Simulation summary

With PBE+D3(BJ), we obtain for ordered W<sub>0.5</sub>Mo<sub>0.5</sub>S<sub>2</sub> in Pm, monoclinic (ε<sub>biax</sub> = -1% in the (001) plane) a lowest optical phonon at the zone centre (negative if imaginary) of 152.4 cm⁻¹, a mean electronic relative permittivity of 12.24 and a long-wavelength refractive index (mean over directions) of 3.499.

When MnPt (P4/mmm) is measured, the ordered moment is 4.3 μB (for Mn, atomically ordered). With PBEsol, we obtain for B2 MnPt in Pm-3m, cubic (remark: not the ground state) a largest spin moment on one atom of 3.725 μB.

Experiment gives TlI (Cmcm) a formation enthalpy of -123.8 kJ/mol (298 K). Calculations on CsCl-type TlI in Pm-3m with rSCAN (remark: doubtful: it includes the strain energy of another functional's geometry) yield a formation energy of -0.83 eV/atom.

Calculations on ordered Hg<sub>0.5</sub>Zn<sub>0.5</sub>Te in R3m, rhombohedral with Stillinger-Weber (force field) yield a volume of 30.9 Å³/atom.

With PBEsol, we obtain for CuNi<sub>2</sub>O<sub>3</sub> in C2/m, monoclinic (-2.4% [001] uniaxial strain) a volume of 8.8 Å³/atom.

With mBJ, we obtain for Sc<sub>2</sub>BiO<sub>4</sub>I in P4/mmm, tetragonal a calculated band gap of 2.95 eV.

With PBE, we obtain for Sc<sub>2</sub>Ge<sub>2</sub>Te<sub>5</sub> in P-3m1, trigonal (ε<sub>biax</sub> = +2.4% in the (0001) plane) a calculated band gap of 0.69 eV.

Calculations on NbTi3O8 in P2/m (-1% biaxial strain in the (010) plane) with MACE-MPA-0 (machine-learned potential) yield a volume of 11.0 Å³/atom.

Calculations on orthorhombic H₂HgSnO₄ in Pmc2₁ (+2% biaxial strain in the (001) plane, other dimensions held) with PBEsol yield an energy relative to the unstrained cell of 5.422 meV/atom and a mean in-plane stress, positive in tension of 4.290 GPa.

Calculations on ScAgSe<sub>2</sub> in P2<sub>1</sub>2<sub>1</sub>2<sub>1</sub>, orthorhombic with PBEsol yield a formation energy of -1.08 eV/atom.

In the lab, S (native sulfur, Fddd) shows a band gap of 2.6 eV (approximate). With PBEsol0, we obtain for S in P3<sub>1</sub>21, trigonal a calculated band gap of 3.42 eV.

With MACE-MPA-0+D3(BJ) (machine-learned potential), we obtain for LaP<sub>5</sub> in P2<sub>1</sub>/m, monoclinic (remark: doubtful: it relaxed to a cell whose proportions differ from the given one's by over 8%) a volume of 19.1 Å³/atom.